| compound | symmetry | case | functional | remark | result |
|---|---|---|---|---|---|
| In-Ga-Zn oxide (amorphous, 5:1:3 metal atomic ratio) | - | O atom (bonded to 3 In and 1 Zn; 3.41 Å from the defect) at an O vacancy (charge 0; the missing O was bonded to 4 In; nearest metals In at 1.7 Å, In at 1.9 Å, In at 2.1 Å, In at 2.6 Å and Zn at 3.2 Å) | HSE06 on r2SCAN geometries | such values missed their lab check; a learned potential made the glass; it may ionize in a larger cell | ¹⁷O quadrupolar coupling constant C_Q -2.19 MHz |
| Hf0.5Zr0.5O2 (polar orthorhombic, Pca2_1) co-doped with Gd on 6.25% and Ce on 3.12% of cation sites, with charge-compensating vacancies on 1.56% of the O sublattice | - | zero stress, single Zr15Hf14Gd2CeO63 SQS cell, homogeneous polarization switching with polar and spacer layers interchanged | r2SCAN+rVV10 | 4f levels left out | cell volume per cation at the saddle point 34.18 Å³; calculated bandgap (at the transition state) 2.37 eV |
| polar orthorhombic (Pca21) HfO2 with Sc on 12.5% of the cation sites and compensating vacancies on 3.12% of the O sites | - | Hf28Sc4O62 SQS (one configuration), (111) film, in-plane strain 0% biaxial, single domain, long axis labelled 1, polarization axis labelled 3 with its sense taken from the fluorite parent | LDA | not checked against measurements | effective piezoelectric coefficient d33,f of a clamped film along the film normal -1.51 pm/V |
| Co(PF3)2(ads) on CoAl(110) with Al/Co termination | - | - | rev-vdW-DF2 | this method missed its lab check | formation energy w.r.t. Co(s) + HF(g) + PH3(g) + H2(g) -4.66 eV |
| bare CoSi2(111) slab whose topmost trilayer is Si–Co–Si | - | N atom (bonded to 2 C and Hf) of intact adsorbed Hf(NEtMe)4, adsorbed at a surface density of 0.91 × 10¹⁴ per cm² | PBEsol ΔSCF on r2SCAN+rVV10 geometries | not checked against measurements; the hole is probably overscreened in this small cell | core-level N 1s binding-energy shift (relative to N bonded to 2 C and Hf in gaseous Hf(NEtMe)4, after adding the adsorbate-free surface's work function) 0.54 eV |
| O_i in a-In-Ga-O (In:Ga = 3:1) | - | charge 0, as a peroxide ion, with O bonded to In at 2.11 Å, In at 2.13 Å, and O bonded to In at 2.12 Å, Ga at 2.14 Å | r2SCAN | a learned potential made the glass | O–O bond distance 1.461 Å; highest harmonic frequency from a partial Hessian of the defect atoms only 934 cm-1; average net Bader charge on that O -0.70 e |
| Al2Y | Fd-3m, #227 | Al-site vacancy | LAK + defect scattering theory | not checked against measurements | dρ_0/dc (c → 0) 26.6 μΩ cm per at.% |
| gas-phase dissociation GeMe2(vinyl) → GeMe2 + C2H3 | - | - | CCSD(T)//ωB97X-D3(BJ) | not checked against measurements; a structure keeps a stray imaginary mode | BDE at 0 K 2.48 eV |
| glassy HfO2 | - | one N2 molecule, at the transition state in the bottleneck of one simulation cell, centered 1.59 Å from the nearest atom of the unperturbed glass, shortest contact N···Hf 2.22 Å | r2SCAN+rVV10 | a learned potential made the glass; bonds of the glass change; for the intact gas, which may also react with the glass; the gas only turns or shifts at the saddle; a lower path may be missing | net molecular charge (Bader) -0.16 e; intramolecular bond length 1.109 Å; largest atomic displacement u_max (glass atoms only) 1.49 Å; glass deformation energy E_def 3.17 eV |
| an isolated pair of neutral Tc and Ru atoms | - | lowest electronic state found, relative to the separate atoms | scalar-relativistic MP2 | not checked against measurements | interaction energy at a separation of 0.45 Å 3745.5 eV; interaction energy at a separation of 0.5 Å 2725.3 eV; interaction energy at a separation of 0.6 Å 1549.6 eV; interaction energy at a separation of 0.7 Å 914.7 eV; interaction energy at a separation of 0.8 Å 531.5 eV; interaction energy at a separation of 0.9 Å 307.8 eV |
| gaseous Te(OMe)2 | - | name: dimethoxotellurium | binary-encounter-Bethe (BEB) theory on Hartree-Fock orbitals with an ωB97M-V threshold | not checked against measurements | Maxwell-averaged electron ionisation rate coefficient ⟨σv⟩ at Te = 2 eV 5.9e-16 m³/s; Maxwell-averaged electron ionisation rate coefficient ⟨σv⟩ at Te = 3 eV 3.6e-15 m³/s; Maxwell-averaged electron ionisation rate coefficient ⟨σv⟩ at Te = 5 eV 1.9e-14 m³/s; Maxwell-averaged electron ionisation rate coefficient ⟨σv⟩ at Te = 10 eV 9.2e-14 m³/s |
| the gas-phase dissociation HfCp2 → HfCp + Cp | - | - | B2GP-PLYP-D3(BJ)//ωB97X-D3(BJ) | not checked against measurements; a ground state's spin is unsure; spin-contaminated | BDE at 0 K 4.77 eV |
| clean W(110) | - | full inhibitor layer of methanesulfonic acid (bound by MeSO3H → CH3SO3* + ½ H2), 1.48 nm² surface unit cell, packing density 6.1 molecules/nm² | r2SCAN+rVV10 | this method missed its lab check on layers' densities and losses | reaction energy per molecule, averaged over the layer -2.38 eV; energy change on re-adsorption of the most loosely bound inhibitor molecule -1.03 eV |
| gas-phase reaction MoCl4 + SiH4 → MoHCl3 + SiH3Cl | - | - | transition-state theory on ωB97M-V//PBE0-D3(BJ) | not checked against measurements; oxidative addition wasn't searched | log10 of the effective first-order rate constant in s⁻¹ for 100 Pa of coreactant at 200 °C -7.3; log10 of the effective first-order rate constant in s⁻¹ for 100 Pa of coreactant at 300 °C -5.4; log10 of the effective first-order rate constant in s⁻¹ for 100 Pa of coreactant at 400 °C -4.1 |
| clean Ru(0001) | - | tetrakis(dimethylamido)hafnium adsorbed on a full inhibitor layer of HCOOH (bound by HCOOH → CHO2* + ½ H2; 7.6 per nm²), 1.57 nm² supercell, gas pressure 10 Pa | transition-state theory on rev-vdW-DF2//r2SCAN+rVV10 | not checked against measurements; with estimated vibrations | log10 θeq of the intact molecule at 250 °C, neglecting reactions -8.4 |
| binding of F⁻ to [FeF(H2O)5]²⁺ in aqueous solution to form [FeF2(H2O)4]⁺ and H2O | - | - | PBE0-D3(BJ)/SMD//B3LYP-D4 with 12 explicit outer waters | the same calculation in ωB97M-V/SMD missed its lab check; the method's mean absolute error on like measurements is 2.2 log units | lg K for complex formation at 25 °C 5.9 |